Computed values

Q: What does optB88-vdW//rev-vdW-DF2 give for the reaction CH3C(C)CC(CH3)CHO* + O* → CH3C(C)CC(CH3)CO* + OH* on Ru(10-11) (remark: not checked against measurements)?
A: The energy of reaction with all species adsorbed separately is 0.07 eV.

Task: estimate the optB88-vdW//rev-vdW-DF2 result for the step in which adsorbed H2O and adsorbed I react to give adsorbed HI and adsorbed OH on Mo(110) (remark: not checked against measurements).
Answer: energy of reaction with all species adsorbed separately 0.98 eV